DFT results

ensemble Monte Carlo (on r²SCAN's valleys corrected by HSE06) predicts that ordered Ga0.5Al0.5P (P-4m2, no. 115) has a drift velocity of electrons at 100 kV/cm and 600 K of 0.68 10⁷ cm/s. ensemble Monte Carlo (on r²SCAN's valleys corrected by HSE06) predicts that chalcopyrite MgSiAs2 (I-42d) has a drift velocity of electrons at 100 kV/cm and 600 K of 0.63 10⁷ cm/s. ensemble Monte Carlo (on r²SCAN's valleys corrected by HSE06, with an input set by hand) gives m-ZrO2 (bands: hse06, direction: fastest, kelvin: 600, field: 100, length: 50, alpha: 0.07) (remark: with an input chosen by hand) a drift velocity of electrons at 100 kV/cm and 600 K of 0.08 10⁷ cm/s, a mean energy of electrons at 100 kV/cm and 600 K of 0.079 eV, a mean velocity of electrons over their first 50 nm at 100 kV/cm and 600 K of 0.08 10⁷ cm/s and an electron mobility along the field by Monte Carlo at 600 K of 8 cm²/(V s).